Calculated properties

## In2SeS in Cm
PET-MAD-S 1.6+D3(BJ) (machine-learned potential) results
volume: 28 Å³/atom

## PtNiGeSi in P21/m
DFT (PBE) results
volume: 15 Å³/atom

## SeTeW in No. 186
PET-OMAD-S+D3(BJ) (machine-learned potential) results
volume: 21 Å³/atom

## BaMgO6SrW in No. 216
r2SCAN meta-GGA results
volume: 13 Å³/atom

## GeSi4Sn in No. 156
PET-OMat-S (machine-learned potential) results
volume: 23 Å³/atom

## Li2NbO6Ta in No. 146
PET-OMat-S+D3(BJ) (machine-learned potential) results
volume: 11 Å³/atom

## GeSi7Sn2 in No. 8
GFN1-xTB (tight binding) results
volume: 24 Å³/atom

## Ag2CdLi in No. 225
DFT (PBE) results
volume: 18 Å³/atom